DFT results

PBEsol ΔSCF on r2SCAN+rVV10 geometries run on dried non-crystalline SiO2 with strained, surface-exposed Si and free OH at an areal density of 1.4 nm⁻², Cl atom (in Cl3Si; bonded to Si; accepting an H bond from O; one of 3 alike) of reacted SiCl4 (split into Cl3Si (on O) and Cl (on Si)), coverage 0.69 × 10¹⁴ cm⁻² (remark: not checked against measurements; one small patch, and a learned potential made the glass; the surface is metastable, as it has a lower form; other products may be lower) finished: Cl 2p3/2 CLS vs. Si-bonded Cl in gas-phase SiCl4 = -0.58 eV